Simulation summary

- MnFe6CoRhPt [No. 99]: r²SCAN misfit strain for the best symmetry-preserving match to InP(001) 1.4 %, MCIA on InP(001) (mismatch ≤ 2%) 17 Å², epitaxial strain on InP(001) (best simple symmetry-preserving lattice match) 1.4 %, in-plane strain for the best simple epitaxial match to (001)-oriented InP 1.4 %
- body-centered tetragonal In(110)/cubic CaO(100): r2SCAN+rVV10 (remark: this method failed a lab check: work of separation) ideal work of separation (W_sep) 0.644 J/m^2
- HfPd3In2 [No. 123]: a learned potential, on a structure that the potential relaxed and DFT didn't V_MLIP (MLIP-relaxed geometry, not DFT-relaxed) 17.44 A^3/atom, ΔEf with both energy and relaxation from an ML potential instead of DFT -0.685 eV atom⁻¹, ML-potential decomposition energy (negative if stable, structure relaxed by the potential and not by DFT) 52 meV atom⁻¹
- hexagonal Ti(0001)/cubic LiBr(100), coincidence cell 2: r2SCAN+rVV10 (remark: this method failed a lab check: work of separation) ideal work of separation (W_sep) 0.645 J/m^2
- Fm-3m LaS(100) on Cmce CoGe2(110): r2SCAN+rVV10 shortest distance across the interface 2.20 angstrom, work function difference (film minus the substrate) -2.51 eV
- cubic NaBr(100)/hexagonal CaAgAs(10-10): r2SCAN+rVV10 ideal work of separation (W_sep) 0.559 J/m^2, shortest distance across the interface 2.93 angstrom, interface dipole -1.08 eV
- bcc Na(100)/cubic MgSe2(100): r2SCAN+rVV10 shortest distance across the interface 2.69 angstrom, interface dipole -1.64 eV
- cubic BaF2(111) deposited on monoclinic As2Te3(001): r2SCAN+rVV10 with HSE06 band edges band offset VBM(film) − VBM(substrate) -4.27 eV, band offset CBM(film) − CBM(substrate) 3.90 eV
- F-43m GaAs(110) on Pm-3m SrZrO3(110): r2SCAN+rVV10 with HSE06 band edges band offset VBM(film) − VBM(substrate) 3.27 eV, band offset CBM(film) − CBM(substrate) -0.269 eV
- Im-3m Mo(100) on Fd-3m MgAl2O4(110), fit 3: r2SCAN+rVV10 shortest distance across the interface 1.98 angstrom, interface dipole 0.0975 eV
- tetragonal ZnF2(100) deposited on rhombohedral SrCN2(01-12): r2SCAN+rVV10 with HSE06 band edges band offset VBM(film) − VBM(substrate) -4.16 eV, band offset CBM(film) − CBM(substrate) -2.42 eV
- cubic AlP(110)/cubic Cu3NbS4(110): r2SCAN+rVV10 ideal work of separation (W_sep) 0.834 J/m^2, shortest distance across the interface 2.22 angstrom, interface dipole -1.09 eV
- Al2Zr2O7–GaN interface: r2SCAN with hybrid band edges (remark: a learned potential made the glass) valence band offset (VBO, barrier for holes) 1.29 eV
- olivine-type Mg2GeS4: r²SCAN ΔHf -1.17 eV atom⁻¹
- spinel ZnCr2O4(111) deposited on 4H SiC(10-10): r2SCAN+rVV10 with HSE06 band edges band offset VBM(film) − VBM(substrate) -1.26 eV, band offset CBM(film) − CBM(substrate) -0.148 eV
- TiRu6Si5 [Cmmm]: r²SCAN ΔHf -0.74 eV atom⁻¹
- fcc Pt(111)/cubic YMg(111), coincidence cell 2: r2SCAN+rVV10 ideal work of separation (W_sep) 4.78 J/m^2, shortest distance across the interface 2.64 angstrom, work function difference (film minus the substrate) 3.00 eV
- hexagonal TaS2(0001)/cubic SrSe(100): r2SCAN+rVV10 (remark: this method failed a lab check: work of separation) ideal work of separation (W_sep) 0.444 J/m^2
- cubic Ir(111)/cubic HfN(100): r2SCAN+rVV10 ideal work of separation (W_sep) 4.25 J/m^2, shortest distance across the interface 2.67 angstrom, work function difference (film minus the substrate) 3.46 eV
- TiTa2V2C3 [No. 166]: r²SCAN K0 251 GPa
- cubic LiBr(100)/orthorhombic Bi2TeO5(100): r2SCAN+rVV10 ideal work of separation (W_sep) 0.443 J/m^2, shortest distance across the interface 1.99 angstrom, interface dipole 0.970 eV
- In0.5625Al0.3125Ga0.125As/In0.5625Al0.4375P heterojunction grown on InP(001): HSE06 with spin–orbit coupling band offset CBM(second layer) − CBM(first layer) 0.403 eV, band offset VBM(first layer) − VBM(second layer) 0.367 eV, calculated band gap Eg of the first layer 1.07 eV, calculated band gap Eg of the second layer 1.84 eV
- orthorhombic CaTiO3(100) deposited on cubic BeSe(110): r2SCAN+rVV10 with HSE06 band edges band offset VBM(film) − VBM(substrate) -3.29 eV, band offset CBM(film) − CBM(substrate) -2.70 eV
- rhombohedral Ni3Se2(10-11)/orthorhombic MoO3(100): r2SCAN+rVV10 shortest distance across the interface 1.90 angstrom, interface dipole -1.97 eV